Calculations on a 2D sheet of titanium disulfide with DFT-PBE yield an EA of 5.73 eV. With PBE+D2, we obtain for a 2D sheet of Al6Se5S an EA of 3.88 eV. With DFT-PBEsol, we obtain for a 2D sheet of ordered Sb2Se1.5Te1.5 (+2.25% uniaxial strain along the shortest lattice vector) an EA of 4.90 eV. Calculations on a 2D sheet of ScSbTe3 with DFT-PBE yield an EA of 4.34 eV. With DFT-HSE06, we obtain for a sheet of Al3In2GaSe6Te3 (remark: doubtful) an EA of 4.60 eV. Calculations on a sheet of HfPtS2Se2 with DFT-PBEsol yield an EA of 4.98 eV. Calculations on a 2D sheet of ordered GaSe0.5S0.5 with HSE06@PBE (remark: doubtful) yield an EA of 3.25 eV. Calculations on a 2D sheet of Sn3PbS2Se2 with PBE0@PBE (remark: doubtful) yield an EA of 2.77 eV. Calculations on a sheet of Mo2S3Se with WC (remark: doubtful) yield an EA of 4.35 eV. Calculations on a 2D sheet of arsenic tritelluride with PBEsol+D3 yield an EA of 3.72 eV. With DFT-PBEsol, we obtain for a sheet of HgVSe2S (on the lattice of HgPSe2S) an EA of 4.99 eV. Calculations on a 2D sheet of GeSb2Se2Te2 with DFT-r2SCAN (remark: doubtful) yield an EA of 3.87 eV. Calculations on a 2D sheet of PdPtSe2S2 (+1.5% uniaxial strain along the shortest lattice vector) with DFT-PBE yield an EA of 4.32 eV. Calculations on a sheet of GeSb2Se4 with DFT-r2SCAN (remark: doubtful) yield an EA of 5.53 eV. Calculations on a sheet of GeSe with DFT-HSE06 yield an EA of 3.18 eV. With HSE06@PBE, we obtain for a 2D sheet of In2Ga4Se3S3 (remark: doubtful) an EA of 3.66 eV. With HSE06@PBE, we obtain for a 2D sheet of molybdenum disulphide (biaxially strained in plane by -1.6%) an EA of 3.61 eV. Calculations on a sheet of V2O5 with revPBE yield an EA of 6.87 eV. With DFT-r2SCAN, we obtain for a 2D sheet of aluminium chloride (biaxially strained in plane by +3%) an EA of 2.19 eV. With r²SCAN+rVV10, we obtain for a sheet of GeBiSbTe4 (remark: doubtful) an EA of 4.88 eV. Calculations on a sheet of MoSe2 with DFT-HSE06 yield an EA of 3.58 eV. With DFT-HSE06, we obtain for a sheet of BiI3 an EA of 3.91 eV. Calculations on a 2D sheet of ordered W0.5Mo0.5O3 with PW91 (remark: doubtful) yield an EA of 8.73 eV. With DFT-HSE06, we obtain for a sheet of Sb2SeTe2 (remark: doubtful) an EA of 4.72 eV. With DFT-PBE, we obtain for a 2D sheet of Sn3Se4S2 (uniaxial ΔL/L0 = +1% along the in-plane direction orthogonal to a shortest lattice vector) an EA of 5.31 eV. Calculations on a sheet of WTe2 (+3% biaxial strain in its plane) with WC yield an EA of 4.08 eV. Calculations on a 2D sheet of GeSb2SeTe3 (biaxially strained in plane by +1.2%) with DFT-r2SCAN (remark: doubtful) yield an EA of 4.87 eV. With MS2, we obtain for a 2D sheet of CaH2O2 (cell parameters taken from CdH2O2) an EA of 0.91 eV. With DFT-PBE, we obtain for a 2D sheet of PbZnTe2 (biaxially strained in plane by -0.5%) (remark: doubtful) an EA of 4.20 eV. With PBE+U, we obtain for a 2D sheet of CdMnCl4 (uniaxial ΔL/L0 = -1% along the in-plane direction orthogonal to a shortest lattice vector) an EA of 3.59 eV. With PBE+D3, we obtain for a 2D sheet of H2ZnO2 (biaxially strained in plane by +0.5%) an EA of 1.18 eV. Calculations on a 2D sheet of MoW3S2Se6 (biaxially strained in plane by +1%) with PW91 (remark: doubtful) yield an EA of 4.00 eV.